orthorhombic InGa₂P₂As [#44] | GFN1-xTB (tight binding) | bulk elastic modulus 68 GPa
hexagonal ordered W₀.₂₅Mo₀.₇₅N [#187] | MACE-MPA-0 (machine-learned potential) | bulk elastic modulus 429 GPa
trigonal TaW₂MoN₄ [#156] | PET-MAD-S 1.6 (machine-learned potential) | bulk elastic modulus 296 GPa
cubic Ca₃SiN [#221] | GGA-PBEsol | bulk elastic modulus 62 GPa